HSE run on CaFeSbO5 in C2/c, Ni substituting for Fe, 1 in 4 finished: substitutional energy = 2.12 eV
DFT-LDA run on Zr₃Mg₂O₈ in C2/m, Sb_Zr defect (site 2 of 2), on 1 of 6 sublattice sites (remark: doubtful: it includes the strain energy of another functional's geometry) finished: substitutional energy = 7.74 eV
GGA-PBEsol run on pyrite-type RuS₂ in Pa3̄, N_S defect, on 1 of 16 sublattice sites finished: substitutional energy = 3.11 eV
HSE run on AlGa₃N₄ in R3m, As_N defect (site 4 of 4), on 1 of 16 sublattice sites (remark: doubtful: it includes the strain energy of another functional's geometry) finished: substitutional energy = 4.58 eV
revTPSS run on InAl3AsSb3 in P1, P substituting for As, 1 in 4 (remark: doubtful: it includes the strain energy of another functional's geometry) finished: substitutional energy = -0.04 eV
r²SCAN run on MgScAu2Si2 in Amm2, Al substituting for Si, 1 in 8 finished: substitutional energy = 0.17 eV
MACE-MPA-0 (machine-learned potential) run on Ti₁₀Ge₇ in P3̄1m, vanadium-for-titanium substitution (site 2 of 3), on 1 of 20 sublattice sites finished: substitutional energy = 0.43 eV
SevenNet-0 (machine-learned potential) run on Ga₂ScLa in P4/mmm, Hf_La defect, on 1 of 8 sublattice sites (remark: doubtful: it relaxed to a cell whose proportions differ from the given one's by over 8%) finished: substitutional energy = 0.66 eV
HSE run on CoV₃ in Pm3̄n, Rh_Co defect, on 1 of 8 sublattice sites finished: substitutional energy = -1.42 eV
mBEEF run on ZrS in P4/nmm, Cl substituting for S, 1 in 16 (remark: doubtful: it includes the strain energy of another functional's geometry) finished: substitutional energy = 1.42 eV
MACE-MPA-0 (machine-learned potential) run on La2Ni3Ga2 in P21/m, Sn substituting for Ga, 1 in 8 finished: substitutional energy = 0.23 eV
r²SCAN run on Be2SeTe in I-42d, I substituting for Te, 1 in 16 (remark: doubtful) finished: substitutional energy = 1.99 eV
HSE run on PdRaO₃ in P6₃mc, Ag_Pd defect, on 1 of 6 sublattice sites (remark: doubtful: it includes the strain energy of another functional's geometry) finished: substitutional energy = 3.55 eV
DFT-LDA run on Zr₅Si₃ in Fmmm, Mo_Zr defect (14-fold site), on 1 of 20 sublattice sites (remark: doubtful: it includes the strain energy of another functional's geometry) finished: substitutional energy = 0.27 eV
MS0 run on WTaS₂Se₂ in P3m1, In_W defect, on 1 of 4 sublattice sites (remark: doubtful: it includes the strain energy of another functional's geometry) finished: substitutional energy = 4.03 eV
r²SCAN run on Ti3InN in Pm-3m, Fe substituting for In, 1 in 8 (remark: doubtful: the cells may differ in a second way, such as a distortion that only some of them made, so their differences needn't come from the stated change) finished: substitutional energy = -0.12 eV